rhombohedral Nb2CSb (R-3m), (11-20) facet, 11.4 Å thick film | r2SCAN | mean nearest-neighbour distance 2.361 angstrom | separation of the film's two opposite outermost atomic planes 10.41 angstrom | separation of the closest pair of atoms 2.119 angstrom
tetragonal FePd2Ni5 (I4/mmm), (100) facet, 7.3 Å thick film | PBEsol | mean nearest-neighbour distance 2.418 angstrom | separation of the film's two opposite outermost atomic planes 5.782 angstrom | separation of the closest pair of atoms 2.350 angstrom
tetragonal Mn4Fe2PtNi3 (P4mm), (110) facet, 6.0 Å thick film | PBEsol (remark: doubtful) | mean nearest-neighbour distance 2.373 angstrom | separation of the film's two opposite outermost atomic planes 4.353 angstrom | separation of the closest pair of atoms 2.256 angstrom
monoclinic Ba2AgIn2 (C2/m), (010) facet, 5.2 Å thick film | PBEsol | mean nearest-neighbour distance 2.932 angstrom | separation of the film's two opposite outermost atomic planes 3.758 angstrom | separation of the closest pair of atoms 2.715 angstrom
VMoSi (P-62m), (10-10) surface, 17.2 Å film | r2SCAN | mean nearest-neighbour distance 2.460 angstrom | separation of the film's two opposite outermost atomic planes 15.59 angstrom | separation of the closest pair of atoms 2.344 angstrom
orthorhombic Pt3Ni (Pmmm), (110) facet, 6.6 Å thick film | r2SCAN | mean nearest-neighbour distance 2.674 angstrom | separation of the film's two opposite outermost atomic planes 4.568 angstrom | separation of the closest pair of atoms 2.655 angstrom
rhombohedral Co2AgSn4 (R-3m), (10-11) facet, 10.7 Å thick film | r2SCAN | mean nearest-neighbour distance 2.584 angstrom | separation of the film's two opposite outermost atomic planes 9.425 angstrom | separation of the closest pair of atoms 2.506 angstrom
tetragonal SrRuPF (P4/nmm), (100) facet, 6.0 Å thick film | r2SCAN | mean nearest-neighbour distance 2.330 angstrom | separation of the film's two opposite outermost atomic planes 4.088 angstrom | separation of the closest pair of atoms 2.251 angstrom
BaMnCoP2, (100) film, t ≈ 8 Å, outermost Mn atoms replaced with Ni | PBEsol | mean nearest-neighbour distance 2.371 angstrom | thickness d from the bottommost to the topmost atom 5.982 angstrom | substituent–host NN distance in the slab 2.117 angstrom
rhombohedral BaNi2Si (R-3m), (10-10) facet, 11.6 Å thick film | r2SCAN | mean nearest-neighbour distance 2.469 angstrom | separation of the film's two opposite outermost atomic planes 11.17 angstrom | separation of the closest pair of atoms 2.203 angstrom
Ta4WMo, (110) film, t ≈ 9 Å, outermost W atoms replaced with Ti | PBEsol | mean nearest-neighbour distance 2.698 angstrom | thickness d from the bottommost to the topmost atom 6.830 angstrom | substituent–host NN distance in the slab 2.772 angstrom
Sc2HfIn (P4/mmm), (110) surface, 9.2 Å film | r2SCAN | mean nearest-neighbour distance 3.015 angstrom | separation of the film's two opposite outermost atomic planes 7.173 angstrom | separation of the closest pair of atoms 2.938 angstrom